Simulation summary

Ca₃Mg₂Zn (P4/mmm, #123)
functional: DFT (r2SCAN)
per-atom electron population of the occupied Zn(3d) states: 10
DOS-weighted average of E − E_F over occupied Zn 3d states: -7.11 eV

Ag₂Au₃In (Pmmn, #59)
functional: DFT (r2SCAN)
per-atom electron population of the occupied Ag(4d) states: 9.8
DOS-weighted average of E − E_F over occupied Ag 4d states: -4.99 eV
per-atom electron population of the occupied Au(5d) states: 9.7
DOS-weighted average of E − E_F over occupied Au 5d states: -4.51 eV
per-atom electron population of the occupied In(5s) states: 1.4
DOS-weighted average of E − E_F over occupied In 5s states: -6.07 eV